cubic copper (Cu) in Fm-3m, pair of substitutional Co and S atoms on the Cu sublattice, 108-site supercell; PBEsol on rescaled r²SCAN geometries (remark: not checked against measurements; only an order of magnitude, with no vibrational entropy); base-10 logarithm of the mass-action constant for pair formation at 100 °C (dilute solution, concentrations per host atom) 3.7; base-10 logarithm of the mass-action constant for pair formation at 400 °C (dilute solution, concentrations per host atom) 2.6
cubic molybdenum (Mo) in Im-3m, substitutional-interstitial Mn-N pair (Mn on the Mo site), 108-site supercell; RPBE on rescaled r²SCAN geometries (remark: not checked against measurements; the functionals find different magnetic states; the interaction reaches far, so further shells and periodic images may matter; only an order of magnitude, with no vibrational entropy); base-10 logarithm of the mass-action constant for pair formation at 100 °C (dilute solution, concentrations per host atom) 10.8; base-10 logarithm of the mass-action constant for pair formation at 400 °C (dilute solution, concentrations per host atom) 6.1
hexagonal ruthenium (Ru) in P63/mmc, substitutional-interstitial Cu-C pair (Cu on the Ru site), 96-site supercell; r²SCAN (remark: not checked against measurements; only an order of magnitude, with no vibrational entropy); base-10 logarithm of the mass-action constant for pair formation at 100 °C (dilute solution, concentrations per host atom) 3.7; base-10 logarithm of the mass-action constant for pair formation at 400 °C (dilute solution, concentrations per host atom) 2.5